{"compound": "monoclinic ScAlO₃ (scandium orthoaluminate)", "space_group": "C2/m, #12", "system": "(0 0 1) slab, 19.2 Å thick film", "method": "PBE", "calculated bandgap [eV]": 3.80}
{"compound": "tetragonal FeSe (iron monoselenide)", "space_group": "P4/nmm, #129", "system": "2D slab, layer number N = 1", "method": "LDA", "remark": "doubtful", "density of states N(E) averaged over approximately EF ± 0.2 eV [states/eV per atom]": 0.715}
{"compound": "NiSi (nickel monosilicide)", "system": "thin film exposing the (001) face, thickness ~11 Å, Pd replacing the outermost Ni atoms", "method": "PBE", "density of states N(E) averaged over approximately EF ± 0.2 eV [states/eV per atom]": 0.336}
{"compound": "orthorhombic Ir₂MoZrSi₂", "space_group": "Pmc2₁, #26", "system": "(0 1 0) slab, 21.7 Å thick film", "method": "r2SCAN+rVV10", "vacuum work function [eV]": 3.95}